1. ordered W0.5Mo0.5Se0.5STe0.5, two-dimensional (2D) nanosheet, uniaxial ε = -0.8% along the shortest lattice translation: PBEsol (remark: doubtful) CBM depth below vacuum 4.50 eV